Simulation summary

- initially bare amorphous InGaZnO4, after adsorbing 12.0 H per nm², reaction 1/2 H2(g) → H(surface), 1.16 nm² cell: r²SCAN+rVV10 (remark: not checked against measurements; a rebuilt layer, which a real surface needn't reach; one patch of a glass that a learned potential made) mean reaction energy (from zero up to this coverage) -0.38 eV, mean reaction energy (from 6.9 per nm² up to this coverage) -0.20 eV
- amorphous SiO2 surface with an OH density of 4.1 nm⁻², reaction O-[C4H12NSi]* + Zr(NMe2)4 → O-Zr(NMe2)3* + [C4H12NSi]NMe2 (Zr(NMe2)4 = tetrakis(dimethylamido)zirconium) at a full inhibitor layer of bis(dimethylamino)dimethylsilane (bound by SiMe2(NMe2)2 + H* → SiC4H12N* + C2H7N; 2.1 per nm²), supercell area 1.45 nm², p_gas = 10 Pa: transition-state theory on rev-vdW-DF2//r²SCAN+rVV10 (remark: not checked against measurements; an unconfirmed saddle; one patch of a glass that a learned potential made; the slab has a lower form; with estimated vibrations) log10 of the net rate per site in s⁻¹, ignoring competing reactions (150 °C) -23.9, log10 of the net rate per site in s⁻¹, ignoring competing reactions (250 °C) -20.4, log10 of the net rate per site in s⁻¹, ignoring competing reactions (350 °C) -17.9
- bond scission of adsorbed C2H5 that gives CH3CH* and H* on ruthenium (10-15): harmonic transition-state theory on RPBE//rev-vdW-DF2 log10 of the forward rate constant in s⁻¹ (200 °C) 9.8, log10 of the forward rate constant in s⁻¹ (300 °C) 10.5, log10 of the forward rate constant in s⁻¹ (400 °C) 11.0, log10 of the backward rate constant in s⁻¹ (300 °C, per site at unit coverages) 7.1